Calculated properties

rev-vdW-DF2 run on Rh(cyclo[C(CHCH3)CHCHCHCH])(cod) adsorbed on Rh(211), cod: 1,5-cyclooctadiene (remark: a bond is so stretched that an adsorbate may be little more than its pieces; an adsorbate's ring lies on the surface, and has nearly left its metal; some starts fell apart, so it may be short-lived) finished: shortest bond from adsorbate Rh to surface Rh = 2.56 angstrom, closest C(ads)–Rh(surf) contact = 2.13 angstrom, maximum C–C bond distance in the adsorbate = 1.55 angstrom, rhodium–hydrogen bond length in the adsorbate = 1.98 angstrom, rhodium–carbon bond length in the adsorbate = 2.11 angstrom